{"formula": "GeH(OH2) + H⁻ channel of DEA to gaseous GeH2(OH2)", "xc": "B2GP-PLYP-D3(BJ)//ωB97X-D3(BJ)", "remark": "not checked against measurements", "thermochemical threshold at 0 K [eV]": 2.41}
{"formula": "gas-phase dissociative ionization e⁻ + ZnMe(OSiH3) → ZnMe + SiH3O⁺ (rearranged) + 2 e⁻", "xc": "B2GP-PLYP-D3(BJ)//ωB97X-D3(BJ)", "remark": "not checked against measurements", "thermochemical threshold at 0 K [eV]": 10.86}
{"formula": "gas-phase dissociative ionization e⁻ + ZnH(OSiMe3) → ZnH⁺ + OSiMe3 + 2 e⁻", "xc": "ωB97M-V//ωB97X-D3(BJ)", "remark": "not checked against measurements", "thermochemical threshold at 0 K [eV]": 12.39}
{"formula": "gas-phase dissociative electron attachment e⁻ + SiH3(OMe) → SiH3 + OCH3⁻", "xc": "ωB97M-V//ωB97X-D3(BJ)", "remark": "not checked against measurements", "thermochemical threshold at 0 K [eV]": 3.22}
{"formula": "gas-phase dissociative electron attachment e⁻ + HfMeF2 → HfF2 + CH3⁻", "xc": "PBE0-D3(BJ)//ωB97X-D3(BJ)", "remark": "not checked against measurements; the spin-orbit correction may lower a closed shell slightly too much", "thermochemical threshold at 0 K [eV]": 3.24}
{"formula": "ion-pair dissociation channel e⁻ + B2Cl4 → BCl2⁻ + BCl2⁺ + e⁻ (gas phase)", "case": "parent molecule: diboron tetrachloride", "xc": "B2GP-PLYP-D3(BJ)//ωB97X-D3(BJ)", "remark": "not checked against measurements", "thermochemical threshold at 0 K [eV]": 10.34}
{"formula": "gas-phase dissociative electron attachment e⁻ + GeMe2Cl → GeMeCl + CH3⁻", "xc": "B2GP-PLYP-D3(BJ)//ωB97X-D3(BJ)", "remark": "not checked against measurements", "thermochemical threshold at 0 K [eV]": 1.75}
{"formula": "the gas-phase dissociative ionization e⁻ + BeMe2 → BeMe + CH3⁺ + 2 e⁻", "xc": "PBE0-D3(BJ)//ωB97X-D3(BJ)", "remark": "not checked against measurements", "thermochemical threshold at 0 K [eV]": 13.84}